Computed values

Bi2Se3 [P21/m] / r2SCAN + SOC (remark: The undoped crystal's own electrons and holes change the coefficient by 10 μV/K or more up to 10¹⁹ per cm³ at 600 K and up to 10²⁰ at 900 K, and the second set's often at heavier doping and lower temperature too. Those values, of which some even have their sign reversed, hang on the gap, and on giving electrons and holes the same relaxation time. r2SCAN usually makes a gap too narrow. HSE06 gives these bands a gap of 0.62 eV) / intrinsic conductivity normalised by the scattering time τ along the axis of highest σ at 300 K 0.00043 ×10¹⁸ per Ω m s / intrinsic conductivity normalised by the scattering time τ along the axis of highest σ at 600 K 0.12 ×10¹⁸ per Ω m s / intrinsic conductivity normalised by the scattering time τ along the axis of highest σ at 900 K 1.0 ×10¹⁸ per Ω m s / undoped σ/τ along the second-best conducting axis at 300 K 0.00030 ×10¹⁸ per Ω m s / undoped σ/τ along the second-best conducting axis at 600 K 0.064 ×10¹⁸ per Ω m s / undoped σ/τ along the second-best conducting axis at 900 K 0.46 ×10¹⁸ per Ω m s